Computed values

| compound | symmetry | theory | result |
|---|---|---|---|
| LaRuSr | Cmcm | MACE-MPA-0 (machine-learned potential) | isotropic shear modulus μ (Hill approximation) 8.56 GPa; isotropic Young's modulus in the Voigt–Reuss–Hill (VRH) scheme 23.61 GPa; Poisson's ratio νH in the Hill approximation 0.379; longitudinal sound speed in the polycrystalline material 2.817 km s⁻¹; isotropic aggregate VS 1.242 km s⁻¹; Debye characteristic temperature from elastic data 130.6 K |
| CGe₃Si₃Sn | Pmm2 | GFN1-xTB (tight binding) | isotropic shear modulus μ (Hill approximation) 36.22 GPa; isotropic Young's modulus in the Voigt–Reuss–Hill (VRH) scheme 95.53 GPa; Poisson's ratio νH in the Hill approximation 0.319; hardness (Vickers, empirical estimate) 5.469 GPa; longitudinal sound speed in the polycrystalline material 5.575 km s⁻¹; isotropic aggregate VS 2.875 km s⁻¹ |
| LaGaOTe2 | Pca21 | SevenNet-l3i5 (machine-learned potential) | isotropic shear modulus μ (Hill approximation) 16.82 GPa; isotropic Young's modulus in the Voigt–Reuss–Hill (VRH) scheme 44.08 GPa; Poisson's ratio νH in the Hill approximation 0.310; longitudinal sound speed in the polycrystalline material 3.166 km s⁻¹; isotropic aggregate VS 1.662 km s⁻¹; Debye characteristic temperature from elastic data 186.4 K |
| In3GaAsSb3 | R3m | PET-OMat-S (machine-learned potential) | isotropic shear modulus μ (Hill approximation) 19.72 GPa; isotropic Young's modulus in the Voigt–Reuss–Hill (VRH) scheme 50.69 GPa; elastic stiffness coefficient c11 70.03 GPa; elastic stiffness coefficient c12 26.77 GPa; elastic stiffness coefficient c13 21.15 GPa; elastic stiffness coefficient c33 75.48 GPa |